Calculated properties

MACE-MPA-0 (machine-learned potential) run on orthorhombic VCoGe (space group Pnma), -2.4% biaxial strain in the (001) plane, other dimensions held finished: strain energy = 18.32 meV/atom, mean in-plane stress σ_∥ (positive = tensile) = -10.09 GPa
PET-MAD-S 1.6 (machine-learned potential) run on C40 CrSi2 (space group P6_222), -0.75% biaxial strain in the (0001) plane finished: strain energy = 1.578 meV/atom, mean in-plane stress σ_∥ (positive = tensile) = -2.926 GPa
r²SCAN run on monoclinic HfSi4C4Sn (space group Cm), -3% biaxial strain in the (001) plane finished: strain energy = 25.47 meV/atom, mean in-plane stress σ_∥ (positive = tensile) = -10.03 GPa
HSE06 run on cubic AuIn2 (space group Fm-3m), +5.4% shear strain between [001] and [110] (remark: doubtful) finished: strain energy = 2.998 meV/atom
EAM (force field) run on orthorhombic Pt3Ag5 (space group Cmmm), +4.5% shear strain between [100] and [010] finished: strain energy = 5.172 meV/atom, shear stress σ_s = 2.390 GPa
EAM (force field) run on orthorhombic NiCuAl2 (space group Imm2), +3% biaxial strain in the (001) plane (remark: doubtful: it relaxed to a cell whose proportions differ from the given one's by over 8%) finished: strain energy = 7.493 meV/atom, mean in-plane stress σ_∥ (positive = tensile) = 2.805 GPa
r²SCAN+rVV10 run on tetragonal ordered Cd0.25Hg0.75Te (space group I-42m), +2% biaxial strain in the (100) plane finished: strain energy = 2.843 meV/atom, mean in-plane stress σ_∥ (positive = tensile) = 0.662 GPa
PBEsol run on trigonal ScGaAl2O6 (space group P-3m1), +3% uniaxial strain along [0001] finished: strain energy = 7.239 meV/atom, uniaxial stress σ (positive in tension) = 8.046 GPa
PET-MAD-S 1.6 (machine-learned potential) run on cubic Rb2AgLaCl6 (space group Fm-3m), +0.75% biaxial strain in the (110) plane finished: strain energy = 0.087 meV/atom, mean in-plane stress σ_∥ (positive = tensile) = 0.128 GPa
PET-OMAD-S (machine-learned potential) run on chalcopyrite CuBS2, +1.6% biaxial strain in the (100) plane finished: strain energy = 3.778 meV/atom, mean in-plane stress σ_∥ (positive = tensile) = 2.745 GPa
PBEsol run on tetragonal Co3Pt (space group I4/mmm), -1.5% uniaxial strain along [001] finished: strain energy = 1.591 meV/atom, uniaxial stress σ (positive in tension) = -2.842 GPa
PBEsol run on cubic CsSrH3 (space group Pm-3m), +2% uniaxial strain along [001], other dimensions held finished: strain energy = 1.121 meV/atom, uniaxial stress σ (positive in tension) = 0.890 GPa
EAM (force field) run on tetragonal Co4NiAl3 (space group P4mm), +1.12% shear strain between [001] and [100] (remark: doubtful: it relaxed to a cell whose proportions differ from the given one's by over 8%) finished: strain energy = 0.649 meV/atom, shear stress σ_s = 1.576 GPa
PET-MAD-S 1.6+D3(BJ) (machine-learned potential) run on GaAl7P2As6 (space group Pm), +2% biaxial strain in the (100) plane finished: strain energy = 7.068 meV/atom, mean in-plane stress σ_∥ (positive = tensile) = 2.514 GPa
PET-OMat-S (machine-learned potential) run on Ru2CuAl6 (space group C2/c), -0.5% uniaxial strain along [010] finished: strain energy = 0.099 meV/atom, uniaxial stress σ (positive in tension) = -0.371 GPa
MACE-MPA-0 (machine-learned potential) run on In2Ga2GeO8 (space group C2/m), -3% biaxial strain in the (001) plane finished: strain energy = 18.17 meV/atom, mean in-plane stress σ_∥ (positive = tensile) = -7.460 GPa